Computed values

compound & system & method & remark & E$_B$(Hf 4f7/2) (adsorbate-free surface E$_{vac}$ = 0, calibrated to one experimental line) [eV] \\
\hline
pristine am-HfO$_2$ surface & surface Hf atom (bonded to 5 O, and to O of the adsorbate; 1.9 Å below the adsorbate-free surface's top heavy atom) beside reacted EtOH (split into C2H5O (on Hf) and H (on O)), surface concentration Γ = 0.84 nm⁻² & PBEsol ΔSCF on r²SCAN+rVV10 geometries & its lab check passed, but had no case like this; one small patch, and a learned potential made the glass; its calibration, in a metal, may not carry over; other products may be lower; less sure for a transition metal in a compound & 21.25 \\